Simulation summary

| Crystal | Case | Theory | Remark | Result |
|---|---|---|---|---|
| Si(100)-(2×1):F with F–Si–Si–F dimers | F atom (bonded to Si of the surface) of reacted hexafluorobutadiene (split into C4F5 (on Si) and F (on Si)), adsorbed at an areal density of 0.85/nm² | r²SCAN ΔSCF on r²SCAN+rVV10 geometries | its lab check passed, but had no case like this; other products may be lower | F 1s core-level binding energy (CLBE, from the surface's pre-adsorption vacuum level, aligned to one measured peak) 692.32 eV |
| gaseous Ga(dmae) | name: (2-dimethylaminoethoxo)gallium | G0W0@ωB97X-D3(BJ)//ωB97X-D3(BJ) | not checked against measurements | ionisation energy of occupied level 2, counted from the highest, degenerate levels grouped 9.4 eV; ionisation energy of occupied level 3, counted from the highest, degenerate levels grouped 9.7 eV; ionisation energy of occupied level 4, counted from the highest, degenerate levels grouped 11.0 eV; ionisation energy of occupied level 5, counted from the highest, degenerate levels grouped 13.0 eV; ionisation energy of occupied level 6, counted from the highest, degenerate levels grouped 13.2 eV; ionisation energy of occupied level 7, counted from the highest, degenerate levels grouped 13.9 eV |
| monoclinic Ga2O3 | complex formed by a Ge dopant on a Ga site and a Mg dopant on a Ga site (Ge_Ga–Mg_Ga), charge +1, spin 1/2, on the Ga site with 4 O at a mean 1.84 Å and the Ga site with 6 O at a mean 2.00 Å, about C1 symmetry, nucleus: O with 3 Ga at 1.91 to 2.04 Å, 2.34 Å from the atom with the most spin | r²SCAN on HSE06 geometries | - | ¹⁷O NQCC -1.88 MHz; net unpaired spin inside the atomic Voronoi polyhedron 0.368 electrons |
| H diffusion into the Ru(10-10) surface | deeper penetration, 0–2.15 Å → 2.15–4.3 Å, of the weakest-bound H from a 14.4 nm⁻² layer (10 per cell), most stable site to most stable site, other adatoms kept on the surface, no tunneling correction | BEEF-vdW + harmonic transition-state theory on rescaled rev-vdW-DF2 geometries and vibrations | not checked against measurements | lg(k/s⁻¹) at 200 °C 5.2; lg(k/s⁻¹) at 300 °C 6.6; lg(k/s⁻¹) at 400 °C 7.5 |